r2SCAN+rVV10 run on BaSiN₂ (space group Cmce, no. 64) finished: net magnetic moment μ = 0.00 Bohr magnetons per atom
r2SCAN+rVV10 run on Zn₃Hg₃Se₄S₂ (001) (space group P4̄m2, no. 115) finished: E_vac − E_VBM = 5.36 eV
DFT (r2SCAN) run on Ba2P2S6 (space group P21/c) finished: shear modulus = 13 GPa, Young's modulus (Y) = 34 GPa
r2SCAN+rVV10 run on TlAs (space group P4/nmm, no. 129) finished: net magnetic moment μ = 0.00 Bohr magnetons per atom
DFT (r2SCAN) run on CsRb5BaBi4Zr4O18 (space group P3m1) finished: ρ = 6.12 g/cm^3, decomposition energy (negative if stable) = 49 meV/atom, cohesive energy of the solid = 5.09 eV per atom
PET-MAD, on structures that it relaxed and DFT didn't run on Pt₆Ni₃Co₂ (1011) (space group I4/mmm, no. 139) (remark: on (1 0 11), O next to Co, H to Pt) finished: activation energy for dissociative chemisorption of H₂O(g) (ML potential energies and geometries) = 0.08 eV, ΔE‡(H₂O* dissociation, MLIP//MLIP) = 0.77 eV, transition-state energy for H₂O dissociation (MLIP energies and geometries) = 0.08 eV, machine-learned force field (MLFF) energy of side-by-side H₂O dissociation products at MLFF-optimized geometries = -0.55 eV
r2SCAN+rVV10 run on Sr2BeSb2 (space group Pmmn) finished: formation enthalpy = -0.89 eV per atom
DFT (r2SCAN) run on Hf3Ta2Si3B (space group P63/mcm) finished: net magnetic moment μ = 0.00 Bohr magnetons per atom
DFT (r2SCAN) run on Ni7CuGe2Si2 (space group P-62m) finished: incompressibility = 161 GPa
rev-vdW-DF2 run on InO(NO3) (space group Pcca) finished: net magnetic moment μ = 0.00 Bohr magnetons per atom
DFT (r2SCAN) run on Zr₃Th₂Sc₅C₃N₇ (space group Cm, no. 8) finished: formation enthalpy = -1.63 eV per atom
DFT (r2SCAN) run on IrNi₂Re₃ (space group Pmma, no. 51) finished: average formation energy E_f for a vacancy set = 2.15 eV
DFT (r2SCAN) run on KMoO3F (space group P21/m) finished: incompressibility = 39 GPa
DFT (r2SCAN) run on SnGa₂Ir₂ (110) (space group Pbcn, no. 60) finished: work function Φ = 4.34 eV
HSE06+D3 run on Mo₂CsO₄F₅ (space group C2/c, no. 15) finished: computed lowest direct bandgap = 4.89 eV, computed fundamental gap including spin–orbit effects = 4.87 eV, ρ = 3.93 g/cm^3, decomposition energy (negative if stable) = 43 meV/atom
DFT (r2SCAN) run on Y₄Ba₃O₉ (space group R32, no. 155) finished: incompressibility = 109 GPa